First-principles data

At the harmonic transition-state theory on rev-vdW-DF2 level, the reaction CH2C* → CHC* + H* on Si-terminated HfSi(210) (axes b < c < a) (remark: this method missed its lab check on barriers) shows a log10 of the forward rate constant in s⁻¹ at 200 °C of 3.3, a log10 of the forward rate constant in s⁻¹ at 300 °C of 5.0, a log10 of the forward rate constant in s⁻¹ at 400 °C of 6.2 and a log10 of the reverse rate coefficient in s⁻¹ per surface site at 300 °C, for unit coverages of the reacting species of 9.0.
According to harmonic transition-state theory on RPBE//rev-vdW-DF2, the reaction CHNH* → CNH* + H* on Co/Si-terminated CoSi(100) has a log10 of the forward rate constant in s⁻¹ at 200 °C of 7.0, a log10 of the forward rate constant in s⁻¹ at 300 °C of 8.3, a log10 of the forward rate constant in s⁻¹ at 400 °C of 9.3 and a log10 of the reverse rate coefficient in s⁻¹ per surface site at 300 °C, for unit coverages of the reacting species of 6.5.
At the harmonic transition-state theory on optB88-vdW//rev-vdW-DF2 level, the decomposition of surface-bound CH₃C(CH)CH₃ to surface-bound CH₃C(C)CH₃ and hydrogen adatom on Mo(110) (remark: the same calculation in rev-vdW-DF2 missed its lab check on barriers) shows a log10 of the forward rate constant in s⁻¹ at 200 °C of 10.2, a log10 of the forward rate constant in s⁻¹ at 300 °C of 10.9, a log10 of the forward rate constant in s⁻¹ at 400 °C of 11.4 and a log10 of the reverse rate coefficient in s⁻¹ per surface site at 300 °C, for unit coverages of the reacting species of 5.5.
According to harmonic transition-state theory on optB88-vdW//rev-vdW-DF2, the bimolecular surface reaction of Zn(C₂H₅) and RhCl(CO)₂ adsorbates to Zn(C₂H₅)Cl and Rh(CO)₂ adsorbates on the (111) face of rhodium (remark: the same calculation in rev-vdW-DF2 missed its lab check on barriers; no saddle was found on the path; a reactant or product has no intact minimum) has a log10(kf/s⁻¹) at 200 °C, per site at unit coverages of 11.4, a log10(kf/s⁻¹) at 300 °C, per site at unit coverages of 11.7 and a log10(kf/s⁻¹) at 400 °C, per site at unit coverages of 12.0.
According to harmonic transition-state theory on optB88-vdW//rev-vdW-DF2, the reaction N(CH3)3* → CH3N(CH2)CH3* + H* on Al-terminated RuAl(100) (remark: the same calculation in rev-vdW-DF2 missed its lab check on barriers) has a log10 of the forward rate constant in s⁻¹ at 200 °C of -1.3, a log10 of the forward rate constant in s⁻¹ at 300 °C of 1.1, a log10 of the forward rate constant in s⁻¹ at 400 °C of 2.8, a log10 of the reverse rate coefficient in s⁻¹ per surface site at 300 °C, for unit coverages of the reacting species of -1.2 and a log10 of the reaction probability per incident gas molecule at 300 °C of -7.2.
At the harmonic transition-state theory on rev-vdW-DF2 level, *MoO₂(NH₂)Cl + *H → *MoO₂(NH₂) + *HCl over Mo/N-terminated β-phase Mo₂N(001) (remark: this method missed its lab check on barriers; probably too high; only an estimate, as no saddle converged) shows a log10(kf/s⁻¹) at 200 °C, per site at unit coverages of -11.6, a log10(kf/s⁻¹) at 300 °C, per site at unit coverages of -6.9, a log10(kf/s⁻¹) at 400 °C, per site at unit coverages of -3.5 and a log10 of the reverse rate coefficient in s⁻¹ per surface site at 300 °C, for unit coverages of the reacting species of 13.1.
According to harmonic transition-state theory on rev-vdW-DF2, the reaction MoOCl4* + SiH3* → MoOCl3* + SiH3Cl* on Si-terminated hexagonal MoSi2(10-11) (remark: this method missed its lab check on barriers; close to its periodic image, so may depend on the cell's size; only an estimate, as no saddle converged; further bonds break past the saddle) has a log10(kf/s⁻¹) at 200 °C, per site at unit coverages of -6.0, a log10(kf/s⁻¹) at 300 °C, per site at unit coverages of -2.7, a log10(kf/s⁻¹) at 400 °C, per site at unit coverages of -0.4 and a log10 of the reverse rate coefficient in s⁻¹ per surface site at 300 °C, for unit coverages of the reacting species of -3.0.
At the harmonic transition-state theory on rev-vdW-DF2 level, the reaction SiHN(C(CH3)(NCH3))(CH3)* → SiN(C(CH3)(NCH3))(CH3)* + H* on Ru(10-15) (remark: this method missed its lab check on barriers) shows a log10 of the forward rate constant in s⁻¹ at 200 °C of 13.0, a log10 of the forward rate constant in s⁻¹ at 300 °C of 13.1, a log10 of the forward rate constant in s⁻¹ at 400 °C of 13.1 and a log10 of the reverse rate coefficient in s⁻¹ per surface site at 300 °C, for unit coverages of the reacting species of 7.3.
At the harmonic transition-state theory on RPBE//rev-vdW-DF2 level, the surface reaction NiF(ads) → Ni(ads) + F(ads) on Ni/Si-terminated NiSi(111) (remark: a bond is so stretched that an adsorbate may be little more than its pieces; no saddle was found on the path) shows a log10 of the forward rate constant in s⁻¹ at 200 °C of 13.0, a log10 of the forward rate constant in s⁻¹ at 300 °C of 13.1 and a log10 of the forward rate constant in s⁻¹ at 400 °C of 13.1.
At the harmonic transition-state theory on r²SCAN+rVV10//rev-vdW-DF2 level, *CHOH → *CH + *OH on the Si-terminated (110) facet of Mo₃Si (remark: the same calculation in rev-vdW-DF2 missed its lab check on barriers) shows a log10 of the forward rate constant in s⁻¹ at 200 °C of 8.8, a log10 of the forward rate constant in s⁻¹ at 300 °C of 9.6, a log10 of the forward rate constant in s⁻¹ at 400 °C of 10.2 and a log10 of the reverse rate coefficient in s⁻¹ per surface site at 300 °C, for unit coverages of the reacting species of -0.9.
According to harmonic transition-state theory on r²SCAN+rVV10//rev-vdW-DF2, Ni(CH₂CHCH₂)₂* → Ni(CH₂CHCH₂)(CH₂CHCH)* + H* on the Si-terminated NiSi₂(111) surface (remark: the same calculation in rev-vdW-DF2 missed its lab check on barriers) has a log10 of the forward rate constant in s⁻¹ at 200 °C of 0.0, a log10 of the forward rate constant in s⁻¹ at 300 °C of 2.3, a log10 of the forward rate constant in s⁻¹ at 400 °C of 3.9, a log10 of the reverse rate coefficient in s⁻¹ per surface site at 300 °C, for unit coverages of the reacting species of 1.6 and a log10 of the reaction probability per incident gas molecule at 300 °C of 0.0.
At the harmonic transition-state theory on r²SCAN+rVV10//rev-vdW-DF2 level, the surface reaction Si₂H₆(ads) → 2 SiH₃(ads) on the Si-terminated (210) face of TiSi (lattice parameters b < c < a) (remark: the same calculation in rev-vdW-DF2 missed its lab check on barriers; an adsorbate has partly split) shows a log10 of the forward rate constant in s⁻¹ at 200 °C of 6.9, a log10 of the forward rate constant in s⁻¹ at 300 °C of 8.0 and a log10 of the forward rate constant in s⁻¹ at 400 °C of 8.8.
At the harmonic transition-state theory on rev-vdW-DF2 level, the reaction Ni(Me-amd)* + H* → Ni* + HMe-amd* on Al/Ni-terminated NiAl(110) (HMe-amd: N,N'-dimethylacetamidine, Me-amd: N,N'-dimethylacetamidinate) (remark: this method missed its lab check on barriers; the saddle is only one stage's, and another may be higher; DFT didn't follow the whole path) shows a log10(kf/s⁻¹) at 200 °C, per site at unit coverages of 1.8, a log10(kf/s⁻¹) at 300 °C, per site at unit coverages of 3.8, a log10(kf/s⁻¹) at 400 °C, per site at unit coverages of 5.2 and a log10 of the reverse rate coefficient in s⁻¹ per surface site at 300 °C, for unit coverages of the reacting species of 11.4.
At the harmonic transition-state theory on r²SCAN+rVV10//rev-vdW-DF2 level, the decomposition of chemisorbed or physisorbed CH₄ to surface-bound CH₃ and H on Al/Co-terminated CoAl(110) (remark: the same calculation in rev-vdW-DF2 missed its lab check on barriers; the slab's lower magnetic state isn't used) shows a log10 of the forward rate constant in s⁻¹ at 200 °C of 6.4, a log10 of the forward rate constant in s⁻¹ at 300 °C of 7.1, a log10 of the forward rate constant in s⁻¹ at 400 °C of 7.6, a log10 of the reverse rate coefficient in s⁻¹ per surface site at 300 °C, for unit coverages of the reacting species of 2.7 and a log10 of the reaction probability per incident gas molecule at 300 °C of -4.4.
At the harmonic transition-state theory on optB88-vdW//rev-vdW-DF2 level, the surface reaction CH₃C(CH₃)NC(CH₃)(O)O_ads → CH₃C(CH₃)N_ads + CH₃C(O)O_ads over Cu(111) (remark: the same calculation in rev-vdW-DF2 missed its lab check on barriers) shows a log10 of the forward rate constant in s⁻¹ at 200 °C of 10.4, a log10 of the forward rate constant in s⁻¹ at 300 °C of 10.8, a log10 of the forward rate constant in s⁻¹ at 400 °C of 11.1 and a log10 of the reverse rate coefficient in s⁻¹ per surface site at 300 °C, for unit coverages of the reacting species of -2.7.
At the harmonic transition-state theory on r²SCAN+rVV10//rev-vdW-DF2 level, TiI₃* dissociation to TiI₂* + I* on the (110) face of the γ phase of TiAl, Al-terminated (remark: the same calculation in rev-vdW-DF2 missed its lab check on barriers; the energy of spin polarization is rev-vdW-DF2's; the slab's lower magnetic state isn't used) shows a log10 of the forward rate constant in s⁻¹ at 200 °C of 8.5, a log10 of the forward rate constant in s⁻¹ at 300 °C of 9.1, a log10 of the forward rate constant in s⁻¹ at 400 °C of 9.6 and a log10 of the reverse rate coefficient in s⁻¹ per surface site at 300 °C, for unit coverages of the reacting species of 11.1.
At the harmonic transition-state theory on RPBE//rev-vdW-DF2 level, the dissociation of adsorbed Al(N(CH₃)₂)(Cp) into adsorbed Al(Cp) and N(CH₃)₂ fragments on the Al/Sc-terminated Al₃Sc(111) surface shows a log10 of the forward rate constant in s⁻¹ at 200 °C of 7.5, a log10 of the forward rate constant in s⁻¹ at 300 °C of 8.6, a log10 of the forward rate constant in s⁻¹ at 400 °C of 9.3 and a log10 of the reverse rate coefficient in s⁻¹ per surface site at 300 °C, for unit coverages of the reacting species of 6.8.
According to harmonic transition-state theory on r²SCAN+rVV10//rev-vdW-DF2, SiI₂N(CH₃)₂* → SiIN(CH₃)₂* + I* on the Si-terminated NbSi₂(101̄2) surface (remark: the same calculation in rev-vdW-DF2 missed its lab check on barriers) has a log10 of the forward rate constant in s⁻¹ at 200 °C of 9.1, a log10 of the forward rate constant in s⁻¹ at 300 °C of 9.7, a log10 of the forward rate constant in s⁻¹ at 400 °C of 10.1 and a log10 of the reverse rate coefficient in s⁻¹ per surface site at 300 °C, for unit coverages of the reacting species of 2.3.
At the harmonic transition-state theory on r²SCAN+rVV10//rev-vdW-DF2 level, the formation of SiOCH(CH₃)₂* and an adsorbed chlorine atom from SiClOCH(CH₃)₂* on silicon-terminated C49-type TiSi₂(021) (Miller indices for a < c < b) (remark: the same calculation in rev-vdW-DF2 missed its lab check on barriers; the surface itself rearranges; the barrier may be too low, as DFT didn't follow the whole path) shows a log10 of the forward rate constant in s⁻¹ at 200 °C of 8.9, a log10 of the forward rate constant in s⁻¹ at 300 °C of 9.5, a log10 of the forward rate constant in s⁻¹ at 400 °C of 10.0 and a log10 of the reverse rate coefficient in s⁻¹ per surface site at 300 °C, for unit coverages of the reacting species of 4.1.
According to harmonic transition-state theory on r²SCAN+rVV10//rev-vdW-DF2, the reaction Ti(CH3CH(CH3)O)2(NH2)* → Ti(CH3CH(CH3)O)(NH2)* + CH3CH(CH3)O* on N/Ti-terminated TiN(100) (remark: the same calculation in rev-vdW-DF2 missed its lab check on barriers) has a log10 of the forward rate constant in s⁻¹ at 200 °C of -2.3, a log10 of the forward rate constant in s⁻¹ at 300 °C of 0.4, a log10 of the forward rate constant in s⁻¹ at 400 °C of 2.3 and a log10 of the reverse rate coefficient in s⁻¹ per surface site at 300 °C, for unit coverages of the reacting species of 7.6.
According to harmonic transition-state theory on RPBE//rev-vdW-DF2, the reaction SiI3* → SiI2* + I* on Si-terminated ZrSi2(021) (axes c < a < b) (remark: no saddle, as the path falls straight to the products) has a log10 of the forward rate constant in s⁻¹ at 200 °C of 12.9, a log10 of the forward rate constant in s⁻¹ at 300 °C of 12.8, a log10 of the forward rate constant in s⁻¹ at 400 °C of 12.8 and a log10 of the reverse rate coefficient in s⁻¹ per surface site at 300 °C, for unit coverages of the reacting species of 4.1.
At the harmonic transition-state theory on rev-vdW-DF2 level, Al(N(CH₃)₃)* → Al* + N(CH₃)₃* on Al-terminated Al₃Ta(110) (remark: this method missed its lab check on barriers) shows a log10 of the forward rate constant in s⁻¹ at 200 °C of 10.9, a log10 of the forward rate constant in s⁻¹ at 300 °C of 11.3, a log10 of the forward rate constant in s⁻¹ at 400 °C of 11.5 and a log10 of the reverse rate coefficient in s⁻¹ per surface site at 300 °C, for unit coverages of the reacting species of 7.8.
At the harmonic transition-state theory on optB88-vdW//rev-vdW-DF2 level, the reaction Al(CH3CH(CH2)CH3)3* → Al(CH3CH(CH2)CH3)2* + CH3CH(CH2)CH3* on Al-terminated θ-CuAl2(001) precovered with 1.6 CH3CH(CH2)CH3 per nm² (1.83 nm² of surface per periodic cell) (remark: the same calculation in rev-vdW-DF2 missed its lab check on clean surfaces' barriers; the layer rearranges into a lower form than its reference; an adsorbed state may be short-lived; it may split as it lands; counts from the reactant's rearranged layer; the top may be too high, as its layer is in a higher form than the reactant's; no saddle, as the path falls straight to the products; may be too fast, as any rise to the separated fragments isn't counted) shows a log10 of the forward rate constant in s⁻¹ at 200 °C of 9.4, a log10 of the forward rate constant in s⁻¹ at 300 °C of 9.9 and a log10 of the forward rate constant in s⁻¹ at 400 °C of 10.2.
At the harmonic transition-state theory on r²SCAN+rVV10//rev-vdW-DF2 level, the surface reaction cyclo[CCCHCHCHCH](ads) → cyclo[CCCCHCHCH](ads) + H(ads) on Ir(211) (remark: the same calculation in rev-vdW-DF2 missed its lab check on barriers) shows a log10 of the forward rate constant in s⁻¹ at 200 °C of 2.7, a log10 of the forward rate constant in s⁻¹ at 300 °C of 4.6, a log10 of the forward rate constant in s⁻¹ at 400 °C of 5.9 and a log10 of the reverse rate coefficient in s⁻¹ per surface site at 300 °C, for unit coverages of the reacting species of 1.6.
According to harmonic transition-state theory on RPBE//rev-vdW-DF2, the reaction Co(Me-amd)* → Co* + Me-amd* on Si-terminated CoSi2(111) (Me-amd: N,N'-dimethylacetamidinate) (remark: no saddle was found on the path) has a log10 of the forward rate constant in s⁻¹ at 200 °C of -0.1, a log10 of the forward rate constant in s⁻¹ at 300 °C of 2.2, a log10 of the forward rate constant in s⁻¹ at 400 °C of 3.8 and a log10 of the reverse rate coefficient in s⁻¹ per surface site at 300 °C, for unit coverages of the reacting species of 7.4.
At the harmonic transition-state theory on optB88-vdW//rev-vdW-DF2 level, the reaction AlH2(Cp)* → AlH(Cp)* + H* on Al/Rh-terminated RhAl(110) (remark: the same calculation in rev-vdW-DF2 missed its lab check on barriers) shows a log10 of the forward rate constant in s⁻¹ at 200 °C of 12.6, a log10 of the forward rate constant in s⁻¹ at 300 °C of 12.7, a log10 of the forward rate constant in s⁻¹ at 400 °C of 12.8, a log10 of the reverse rate coefficient in s⁻¹ per surface site at 300 °C, for unit coverages of the reacting species of 12.6 and a log10 of the reaction probability per incident gas molecule at 300 °C of 0.0.
At the harmonic transition-state theory on RPBE//rev-vdW-DF2 level, CHCHCH_ads → CHCHC_ads + H_ads on silicon-terminated tetragonal WSi₂(112) shows a log10 of the forward rate constant in s⁻¹ at 200 °C of 5.0, a log10 of the forward rate constant in s⁻¹ at 300 °C of 6.5, a log10 of the forward rate constant in s⁻¹ at 400 °C of 7.5 and a log10 of the reverse rate coefficient in s⁻¹ per surface site at 300 °C, for unit coverages of the reacting species of 1.3.
At the harmonic transition-state theory on r²SCAN+rVV10//rev-vdW-DF2 level, the reaction CHCCHCC* → CHCC* + CHC* on Al/Ir-terminated IrAl(110) (remark: the same calculation in rev-vdW-DF2 missed its lab check on barriers) shows a log10 of the forward rate constant in s⁻¹ at 200 °C of -10.2, a log10 of the forward rate constant in s⁻¹ at 300 °C of -6.1, a log10 of the forward rate constant in s⁻¹ at 400 °C of -3.2 and a log10 of the reverse rate coefficient in s⁻¹ per surface site at 300 °C, for unit coverages of the reacting species of 2.4.
At the harmonic transition-state theory on optB88-vdW//rev-vdW-DF2 level, the elementary step SiCl₂CH₃* → SiClCH₃* + Cl* on the Si-terminated (011) surface of IrSi (axes b < a < c) (remark: the same calculation in rev-vdW-DF2 missed its lab check on barriers) shows a log10 of the forward rate constant in s⁻¹ at 200 °C of 12.5, a log10 of the forward rate constant in s⁻¹ at 300 °C of 12.5, a log10 of the forward rate constant in s⁻¹ at 400 °C of 12.5 and a log10 of the reverse rate coefficient in s⁻¹ per surface site at 300 °C, for unit coverages of the reacting species of 7.6.
According to harmonic transition-state theory on r²SCAN+rVV10//rev-vdW-DF2, the CH₃CH(CH₃)CH(CH₃)CH₃* → CH₃CH(CH₃)C(CH₃)CH₃* + H* step on ruthenium/silicon-terminated CsCl-type RuSi(110) (remark: the same calculation in rev-vdW-DF2 missed its lab check on barriers; the barrier may be too low, as DFT didn't follow the whole path) has a log10 of the forward rate constant in s⁻¹ at 200 °C of -2.0, a log10 of the forward rate constant in s⁻¹ at 300 °C of 0.5, a log10 of the forward rate constant in s⁻¹ at 400 °C of 2.2, a log10 of the reverse rate coefficient in s⁻¹ per surface site at 300 °C, for unit coverages of the reacting species of 6.5 and a log10 of the reaction probability per incident gas molecule at 300 °C of -9.9.
According to harmonic transition-state theory on RPBE//rev-vdW-DF2, the reaction SiI2N(C(CH3)(NCH3))(CH3)* → SiIN(C(CH3)(NCH3))(CH3)* + I* on Ni-terminated δ-Ni2Si(100) (axes b < a < c) has a log10 of the forward rate constant in s⁻¹ at 200 °C of 11.5, a log10 of the forward rate constant in s⁻¹ at 300 °C of 11.7 and a log10 of the forward rate constant in s⁻¹ at 400 °C of 11.8.